First-principles data

## CrFeB2 [Pmc21], (010) surface, 8.1 Å film
PBEsol results
surface energy: 3.67 J/m²